Computed values

| Formula | Symmetry | System | Theory | Remark | Result |
|---|---|---|---|---|---|
| H-lanthanum borate | P2₁/m, #11 | - | r²SCANh | - | calculated E_g^dir 6.330 eV |
| AlB2N3 | I-4m2 | +0.75% biaxial strain in the (110) plane | HSE12 | - | calculated E_g^dir 5.428 eV |
| Rb₂CdO₂ | Ibam, #72 | same cell size and shape as Rb₂ZnO₂ | HSE06 | - | calculated E_g^dir 3.140 eV |
| AlNbO₄ (aluminum niobate) | Cmmm, #65 | (100) plane strained biaxially by -1% | HSE06 | - | calculated E_g^dir 2.995 eV; strain energy 4.380 meV/atom; ⟨σ_∥⟩ (tension positive) -6.639 GPa |
| InSbTe₃ | P2₁/m, #11 | - | HSE06 | doubtful | calculated E_g^dir 0.972 eV |
| FrCs₂TaO₄ | I-42m, #121 | - | HISS | - | calculated E_g^dir 5.385 eV |
| HfSSe | P3m1, #156 | (0001) plane strained biaxially by -3% | r²SCAN+D3(BJ) | - | calculated E_g^dir 1.718 eV |
| BaCdOS | P6₃mc, #186 | - | HISS+SOC | - | calculated E_g^dir 3.505 eV |
| MgAg₂SiSe₄ | I-4, #82 | - | HSE06 | - | calculated E_g^dir 2.268 eV; hole eff. mass (directional harmonic avg.) 0.946 m_0; G_VRH 15.87 GPa; E_Hill 43.07 GPa; C11 65.50 GPa; C12 42.39 GPa |
| KCs₂F₃ | I4/mmm, #139 | - | rSCAN | - | calculated E_g^dir 3.666 eV |
| Al₂PAs | P2₁/m, #11 | same cell size and shape as Ga₂PAs | HSE06 | - | calculated E_g^dir 0.949 eV |
| Ga7AlSe8 | P3m1 | - | evGW@r²SCAN | - | calculated E_g^dir 2.495 eV |